compound & symmetry & case & theory & remark & result \\
\hline
ilmenite-type ZnTiO3 & R-3 & (0001) surface, 9.2 Å film & PW91 & - & IP 6.50 eV \\
chalcopyrite ZGP & I$\bar{4}$2d & point defect Ge$_\text{P}^{0}$, 40-atom cell & r2SCAN & - & average outward movement of the atoms coordinating the defect site 0.064 Å; greatest distance moved by any host atom 0.120 Å \\
rock salt hafnium mononitride (001) surface & - & 9.0 Å film & PBE & doubtful: it includes the strain energy of another functional's geometry & surface energy σ 1.56 J/m^2 \\
Rb$_2$LiFeF$_6$ (rubidium lithium iron fluoride) & P$\bar{3}$m1 & - & MACE-MPA-0+D3(BJ) (machine-learned potential) & - & isotropic shear modulus μ (Hill approximation) 11.44 GPa; Young's modulus E in the Hill approximation 29.68 GPa; elastic modulus C$_{11}$ 46.76 GPa; elastic modulus C$_{12}$ 15.88 GPa; elastic modulus C$_{13}$ 3.52 GPa; elastic modulus C$_{33}$ 83.12 GPa \\